With r²SCAN, we obtain for Ti7V(CO3)16 [P-1] (remark: the magnetic order is undecided) a largest atomic moment of 0.82 μB, a magnetisation of 0.01 T and a lead of parallel spins over the best other order of 0.0 meV per magnetic atom. Calculations on tetragonal NbGeAs [P4/nmm, #129] with r²SCAN yield a magnetic moment of 0.00 μB/atom. With r²SCAN, we obtain for PbGe7O16 [Immm] a magnetic moment of 0.00 μB/atom. Calculations on the (031) surface of Ni7Ge4 [Imm2] (no spin) with r²SCAN yield a surface energy of 1.53 J/m2. Calculations on cubic Fe3Ni13 [Im-3m, #229] with r2SCAN, from the Fermi surface yield a mean plasma frequency of 6.16 eV. Calculations on triclinic BaCaGdBiO6 [P-1, #2] with r²SCAN yield a calculated band gap of 2.39 eV. Calculations on a (02-21)-oriented surface of rhombohedral ThSc2Fe9 [R-3m, #166] with r²SCAN yield a surface energy of 1.96 J/m2. Calculations on a (21-30)-oriented surface of hexagonal DyInO3 with r²SCAN yield a surface energy of 1.19 J/m2. Calculations on CaHgO2 [R-3m] with G0W0 with spin-orbit coupling yield a calculated band gap of 4.31 eV. With r2SCAN+rVV10, we obtain for rhombohedral TlTbTe2 [R-3m, #166] an elongation of the equilibrium shape of 1, a flatness of the equilibrium shape of 1.49, a mean surface energy of the equilibrium shape of 0.42 J/m², a formation energy of a 5 nm particle of -1.120 eV per atom and a sphericity of the equilibrium shape of 0.86. With optB88-vdW, we obtain for rhombohedral Bi2GeTe4 [R-3m, #166] a calculated band gap of 0.58 eV. When Bi2GeTe4 (R-3m) is measured, the band gap is 0.18 eV. With r2SCAN with independent particles and HSE06's gap, where absorption reaches 1 per μm, we obtain for rhombohedral ZnInPS [R3m, #160] (gap: HSE06, wavelength: 589, thickness: 500) a photon energy at which absorption reaches 1 per μm of 1.82 eV. With r²SCAN, we obtain for a (011)-oriented surface of orthorhombic Mg3(BO3)2 [Pnnm, #58] a surface energy of 0.92 J/m2. Calculations on orthorhombic ScHf3N4 [Cmmm, #65] with r²SCAN yield a magnetic moment of 0.00 μB/atom. Calculations on a (110)-oriented surface of tetragonal BiIn3Te2 [I4/mmm, #139] with RPBE yield a surface energy of 0.11 J/m2. Calculations on a (103)-oriented surface of tetragonal La2Pt3GaSi4 [P-4m2, #115] with r²SCAN yield a surface energy of 1.36 J/m2.